DFT results

LiMn2P2 in P-4m2 by r2SCAN meta-GGA -> density 3.31 g/cm3, atomisation energy per atom 3.44 eV atom⁻¹, DOS at E_F 0.213 per eV per atom
hexagonal NaBF4 in P6222 by r²SCAN+rVV10 -> density 2.28 g/cm3, signed distance to the hull of all other phases (positive above) 18 meV/atom, atomisation energy per atom 5.02 eV atom⁻¹ [experimental value: NaBF4 (Cmcm): density = 2.47 g/cm³ (293.15 K)]
tetragonal SrLaOs2N4 in P4/mmm by r2SCAN meta-GGA -> density 9.56 g/cm3, signed distance to the hull of all other phases (positive above) 6 meV/atom, atomisation energy per atom 5.86 eV atom⁻¹, DOS at E_F 0.25 per eV per atom
tetragonal LiCu2VO4 in P-42m by r2SCAN meta-GGA -> density 4.66 g/cm3, signed distance to the hull of all other phases (positive above) 38 meV/atom, atomisation energy per atom 4.92 eV atom⁻¹
tetragonal CsLiAu2Cd in I-4m2 by r2SCAN meta-GGA -> density 8.05 g/cm3, signed distance to the hull of all other phases (positive above) 83 meV/atom, atomisation energy per atom 2.35 eV atom⁻¹, DOS at E_F 0.30 per eV per atom
orthorhombic GeF2 in Ama2, spin-unpolarized by r2SCAN meta-GGA -> density 3.64 g/cm3, atomisation energy per atom 4.02 eV atom⁻¹ [experimental value: GeF2 (P212121): cohesive energy = 4.19 eV per atom (heats of formation); GeF2 (orthorhombic, P212121): density = 3.64 g/cm³ (298 K)]
tetragonal LaBiTe2 in P4/mmm by r²SCAN+rVV10 -> density 7.26 g/cm3, atomisation energy per atom 3.87 eV atom⁻¹, DOS at E_F 0.563 per eV per atom
cubic RuOsAl2 in Fm-3m by DFT (PBEsol) -> density 10.78 g/cm3, DOS at E_F 0.70 per eV per atom
monoclinic Li2GaAlO4 in P21 by r²SCAN+rVV10 -> density 3.53 g/cm3, signed distance to the hull of all other phases (positive above) 13 meV/atom, atomisation energy per atom 5.30 eV atom⁻¹
hexagonal LaNiP in P-6m2 by r2SCAN meta-GGA -> density 6.60 g/cm3, signed distance to the hull of all other phases (positive above) 19 meV/atom, atomisation energy per atom 5.25 eV atom⁻¹, DOS at E_F 0.44 per eV per atom
monoclinic PSCl in Cc by rev-vdW-DF2 -> density 2.04 g/cm3
orthorhombic LiTi2N3 in Cmcm by r²SCAN+rVV10 -> density 3.63 g/cm3, atomisation energy per atom 5.92 eV atom⁻¹